Calculated properties

amorphous InGaZnO₄, O atom (bonded to 3 In and 1 Zn; 2.37 Å from the defect) at interstitial H (charge -1; as H on metal; nearest metals Zn at 1.8 Å, In at 1.8 Å, In at 2.6 Å, In at 3.2 Å and Ga at 3.3 Å) by LAK on r²SCAN geometries (remark: such values missed their lab check; a learned potential made the glass; usually not the lowest form at this charge; includes a lasting rearrangement of the glass) → ¹⁷O quadrupole coupling constant (C_Q) -3.14 MHz